When an In atom (bonded to 5 O at 2.01 to 2.35 Å) in InGaZnO4 (amorphous, quench rate = 3 K/ps) (non-defective cell, melt-quench realization 7) is calculated with r2SCAN with semicore states (remark: such values missed their lab check, which had only other elements; a learned potential made the glass), the ¹¹⁵In C_Q is -356 MHz.